First-principles data

TiNiSi2 (P4/mmm) / SevenNet-l3i5 (machine-learned potential) / frequency of the lowest Γ-point optical mode (negative values denote imaginary frequencies) -85.37 1/cm
HfAuAl (F-43m) / r2SCAN / frequency of the lowest Γ-point optical mode (negative values denote imaginary frequencies) 163.2 1/cm
tetragonal ordered ZnS$_{0.5}$Te$_{0.5}$ (P$\bar{4}$m2), (110)-plane biaxial strain: -2.25% / PET-OMAD-S (machine-learned potential) / frequency of the lowest Γ-point optical mode (negative values denote imaginary frequencies) 63.02 1/cm
tetragonal ReMoO$_{6}$ (P4/mmm) / PET-MAD-S 1.6 (machine-learned potential) / frequency of the lowest Γ-point optical mode (negative values denote imaginary frequencies) -130.6 1/cm
In2Ga2SeTe3 (Pmm2) / MACE-MPA-0 (machine-learned potential) / frequency of the lowest Γ-point optical mode (negative values denote imaginary frequencies) -90.05 1/cm
ScNbCS (R3m) / PET-OMAD-S (machine-learned potential) / frequency of the lowest Γ-point optical mode (negative values denote imaginary frequencies) 205.7 1/cm
rhombohedral NaLiTiMoO$_{6}$ (R3) / PBEsol / frequency of the lowest Γ-point optical mode (negative values denote imaginary frequencies) 120.4 1/cm
tetragonal RhAl$_{4}$ (I4/m) / MACE-MPA-0 (machine-learned potential) / frequency of the lowest Γ-point optical mode (negative values denote imaginary frequencies) 104.5 1/cm